Computed values

F-43m ZnTe(110) on R-3m RbHoSe2(10-14); r2SCAN+rVV10 with HSE06 band edges (remark: 4f levels left out); barrier height for holes going from ZnTe to RbHoSe<sub>2</sub> 0.501 eV; barrier height for electrons going from RbHoSe<sub>2</sub> to ZnTe -0.0292 eV
InP/Al<sub>0.125</sub>In<sub>0.875</sub>As heterostructure grown on InP(110); HSE06 with spin–orbit coupling; barrier height for electrons going from InP to Al0.125In0.875As -0.224 eV; barrier height for holes going from InP to Al0.125In0.875As -0.536 eV; calculated band gap of InP 1.38 eV; calculated band gap of Al0.125In0.875As 0.625 eV
Pr (0001)/CaIr<sub>2</sub>P<sub>2</sub> (0001); r2SCAN+rVV10 with HSE06 band edges (remark: this method failed a lab check: a barrier's change between two metals on one substrate; 4f levels left out); n-SBH 0.394 eV; p-SBH 0.277 eV
film of As<sub>2</sub>O<sub>5</sub> (101) on SrGeTeO<sub>6</sub> (0001); r2SCAN+rVV10 with HSE06 band edges; barrier height for holes going from As<sub>2</sub>O<sub>5</sub> to SrGeTeO<sub>6</sub> -0.142 eV; barrier height for electrons going from SrGeTeO<sub>6</sub> to As<sub>2</sub>O<sub>5</sub> -1.60 eV
film of RbTmO<sub>2</sub> (10-14) on CaGeN<sub>2</sub> (110); r2SCAN+rVV10 with HSE06 band edges (remark: 4f levels left out); barrier height for holes going from RbTmO<sub>2</sub> to CaGeN<sub>2</sub> -1.67 eV; barrier height for electrons going from CaGeN<sub>2</sub> to RbTmO<sub>2</sub> -0.564 eV
Fm-3m KBr(100) on Cmce KO(010); r2SCAN+rVV10 with HSE06 band edges; barrier height for holes going from KBr to KO -2.12 eV; barrier height for electrons going from KO to KBr -0.845 eV
I4/mmm In(110) on Pm-3m TiRu(100), fit 4; r2SCAN+rVV10; interface separation energy 3.33 J/m^2; minimum distance across the interface d<sub>min</sub> 2.75 Å; contact potential difference Φ(In) − Φ(TiRu) 0.287 eV
GaSb<sub>0.6875</sub>As<sub>0.3125</sub>/AlSb<sub>0.75</sub>As<sub>0.25</sub> heterostructure grown on Al<sub>0.5625</sub>Ga<sub>0.4375</sub>Sb(001); HSE06 with spin–orbit coupling; barrier height for electrons going from GaSb0.6875As0.3125 to AlSb0.75As0.25 0.624 eV; barrier height for holes going from GaSb0.6875As0.3125 to AlSb0.75As0.25 0.487 eV; calculated band gap of GaSb0.6875As0.3125 0.227 eV; calculated band gap of AlSb0.75As0.25 1.34 eV
film of CsAgO (101) on Ag<sub>2</sub>SO<sub>4</sub> (001); r2SCAN+rVV10 with HSE06 band edges; barrier height for holes going from CsAgO to Ag<sub>2</sub>SO<sub>4</sub> 1.37 eV; barrier height for electrons going from Ag<sub>2</sub>SO<sub>4</sub> to CsAgO 0.939 eV
In (110)/MgCO<sub>3</sub> (10-14); r2SCAN+rVV10 with HSE06 band edges (remark: this method failed a lab check: a barrier's change between two metals on one substrate); n-SBH 2.46 eV; p-SBH 4.69 eV
hexagonal NbN (10-10)/ZnSe (110) junction; r2SCAN+rVV10 (remark: this method failed a lab check: work of separation); interface separation energy 0.353 J/m^2
Ibam Ba2ZnAs2(010) on F-43m AgI(110); r2SCAN+rVV10 with HSE06 band edges; barrier height for holes going from Ba<sub>2</sub>ZnAs<sub>2</sub> to AgI 1.93 eV; barrier height for electrons going from AgI to Ba<sub>2</sub>ZnAs<sub>2</sub> 0.773 eV
F-43m VFeSb(110) on I-42d CuGaSe2(110); r2SCAN+rVV10; interface separation energy 2.03 J/m^2; minimum distance across the interface d<sub>min</sub> 2.35 Å; interfacial dipole shift 0.0990 eV
film of K<sub>3</sub>P (0001) on cubic ZnS (110); r2SCAN+rVV10 with HSE06 band edges; barrier height for holes going from K<sub>3</sub>P to ZnS 3.21 eV; barrier height for electrons going from ZnS to K<sub>3</sub>P 0.678 eV
MoSSe on phosphorene; HSE06 with r2SCAN's spin-orbit shift; calculated band gap of phosphorene 1.55 eV; calculated band gap of MoSSe 1.94 eV
Ag (001)/Cu<sub>2</sub>O (111); r2SCAN+rVV10 (remark: this method failed a lab check: a work of adhesion's change between two substrates); work of interfacial separation per unit area 1.64 J/m^2; adhesion work (no more than twice the surface energy of the metal) 1.64 J/m^2; Young–Dupré contact angle 74.7 degrees
BaPd (010)/BaPdS<sub>2</sub> (110) junction; r2SCAN+rVV10 (remark: this method failed a lab check: work of separation); interface separation energy 1.30 J/m^2
film of SnF<sub>3</sub> (100) on BiOF (001); r2SCAN+rVV10 with HSE06 band edges; barrier height for holes going from SnF<sub>3</sub> to BiOF 0.456 eV; barrier height for electrons going from BiOF to SnF<sub>3</sub> 0.224 eV
Au (110)/Sr<sub>2</sub>Nb<sub>2</sub>O<sub>7</sub> (010) junction; r2SCAN+rVV10; minimum distance across the interface d<sub>min</sub> 2.35 Å; interfacial dipole shift 0.781 eV
AuPd on amorphous HfO2; r2SCAN with HSE06 band edges (remark: a learned potential made the glass; doubtful); p-SBH 2.79 eV
film of Ba<sub>2</sub>ZnAs<sub>2</sub> (010) on HfGeO<sub>4</sub> (001); r2SCAN+rVV10 with HSE06 band edges; barrier height for holes going from Ba<sub>2</sub>ZnAs<sub>2</sub> to HfGeO<sub>4</sub> 4.81 eV; barrier height for electrons going from HfGeO<sub>4</sub> to Ba<sub>2</sub>ZnAs<sub>2</sub> -0.315 eV
Nb<sub>4</sub>AlC<sub>3</sub> (0001)/Bi<sub>2</sub>OS<sub>2</sub> (001) junction; r2SCAN+rVV10; minimum distance across the interface d<sub>min</sub> 2.43 Å; interfacial dipole shift 0.322 eV
Ti (0001)/Sc<sub>2</sub>O<sub>3</sub> (110); r2SCAN+rVV10 with HSE06 band edges; n-SBH 1.10 eV
rock-salt NbN (100)/CoSi<sub>2</sub> (111) junction; r2SCAN+rVV10; interface separation energy 2.52 J/m^2; minimum distance across the interface d<sub>min</sub> 1.85 Å; contact potential difference Φ(NbN) − Φ(CoSi<sub>2</sub>) -2.27 eV